Simulation summary

According to r2SCAN meta-GGA, Al5YN6 in P4/mmm has a direction-averaged hole mass m_h (harmonic mean) of 0.308 m_e.

According to GGA-PBE, the lithium hafnium oxide Li8HfO6 in R-3, no. 148 (under uniaxial strain of +1% in the [0001] direction) has a direction-averaged hole mass m_h (harmonic mean) of 1.574 m_e, an elastic strain energy of 0.351 meV/atom and a longitudinal stress in uniaxial tension (+) or compression (−) of 1.580 GPa.

At the DFT-LDA level, ordered Ba0.5Sr0.5Hf0.5Ti0.5O3 in Pmm2, no. 25 (remark: doubtful) shows a direction-averaged hole mass m_h (harmonic mean) of 1.190 m_e.

At the r2SCAN+D3(BJ) level, the magnesium cadmium zinc oxide Mg2CdZn3O6 in Cm, no. 8 (-2.25% strain along the [001] axis, no transverse cell relaxation) (remark: doubtful) shows a direction-averaged hole mass m_h (harmonic mean) of 0.933 m_e.

At the GGA-PBEsol level, a 2D slab of ordered SnS1.5Se0.5 shows a direction-averaged hole mass m_h (harmonic mean) of 0.442 m_e.

At the GGA-PBEsol level, the yttrium scandium gallium nitride YScGaN3 in P3m1, no. 156 shows a direction-averaged hole mass m_h (harmonic mean) of 0.607 m_e.

At the WC level, the scandium aluminum nitride Sc2AlN3 in Immm, no. 71 shows a direction-averaged hole mass m_h (harmonic mean) of 0.394 m_e.

At the r2SCAN meta-GGA level, LuYSi2O7 in C2, no. 5 (under uniaxial strain of -0.8% in the [001] direction) shows a direction-averaged hole mass m_h (harmonic mean) of 2.452 m_e, an elastic strain energy of 0.384 meV/atom and a longitudinal stress in uniaxial tension (+) or compression (−) of -1.020 GPa.

According to TPSS, the titanium tin sulfide TiSnS4 in P-3m1, no. 164 (+0.8% isotropic strain within the (0001) plane) has a direction-averaged hole mass m_h (harmonic mean) of 0.624 m_e.

According to DFT-LDA, the lead zirconium titanium oxide Pb3ZrTi2O9 in Pmm2, no. 25 (-1.5% isotropic strain within the (100) plane) has a direction-averaged hole mass m_h (harmonic mean) of 0.449 m_e, an elastic strain energy of 4.599 meV/atom and an average of the two in-plane principal stresses (tension taken as positive) of -3.637 GPa.

According to GGA-PBEsol, the yttrium niobium oxide YNbO4 in P-4m2, no. 115 has a direction-averaged hole mass m_h (harmonic mean) of 1.365 m_e.

At the GGA-PBEsol level, Mg2TiGeO6 in R3 (+1% biaxial strain in the (0001) plane) (remark: doubtful) shows a direction-averaged hole mass m_h (harmonic mean) of 1.592 m_e.

At the GGA-PBEsol level, the scandium nickel phosphide ScNiP in F-43m, no. 216 shows a direction-averaged hole mass m_h (harmonic mean) of 0.330 m_e.

At the GGA-PBE level, defect chalcopyrite Ga2CdSe4 in I-4, no. 82 shows a direction-averaged hole mass m_h (harmonic mean) of 0.314 m_e.

According to mBJ, In2CdSe2Te2 in C2, no. 5 has a direction-averaged hole mass m_h (harmonic mean) of 0.335 m_e.

At the GLLB-SC level, ZnSnO2 in P4mm (at 6 GPa) (remark: doubtful) shows a direction-averaged hole mass m_h (harmonic mean) of 0.579 m_e.

At the vdW-DF level, the scandium aluminum nitride Sc5AlN6 in C2/m, no. 12 (remark: doubtful: the gap is so narrow that the bands may be inverted) shows a direction-averaged hole mass m_h (harmonic mean) of 0.367 m_e.

At the DFT-LDA level, the yttrium aluminum nitride YAl2N3 in Cmc21, no. 36 shows a direction-averaged hole mass m_h (harmonic mean) of 1.248 m_e.

At the GFN1-xTB (tight binding) level, a sheet of WSSe (+1% uniaxial strain in its plane, at right angles to a shortest lattice vector) shows a direction-averaged hole mass m_h (harmonic mean) of 0.747 m_e, an elastic strain energy of 1.011 meV/atom and a uniaxial stress (tension positive) of 1.057 N/m.

At the DFT-LDA level, anti-Ruddlesden-Popper Sr4P2O in I4/mmm (+4.5% biaxial strain in the (001) plane) shows a direction-averaged hole mass m_h (harmonic mean) of 0.422 m_e.

According to GGA-PBE, the lithium niobium oxide LiNbO3 in C2/m, no. 12 (-0.5% isotropic strain within the (001) plane) has a direction-averaged hole mass m_h (harmonic mean) of 1.477 m_e.

At the GLLB-SC level, Sc2Ge2Te5 in P-3m1 (at 2 GPa) shows a direction-averaged hole mass m_h (harmonic mean) of 0.293 m_e.

At the GGA-PBE level, the zirconium oxide ZrO2 in P42/nmc, no. 137 (remark: doubtful) shows a direction-averaged hole mass m_h (harmonic mean) of 1.520 m_e.

At the GGA-PBEsol level, Al3Ga3P5As in P3m1, no. 156 shows a direction-averaged hole mass m_h (harmonic mean) of 0.264 m_e.